Calculated properties

NiRu$_{3}$Si$_{8}$ (space group #221) by PET-OMat-S (machine-learned potential) (remark: doubtful: the cell and its end members may not have kept one structure) -> energy of mixing from NiSi2 and RuSi2 in the Fm-3m structure -19.09 meV/atom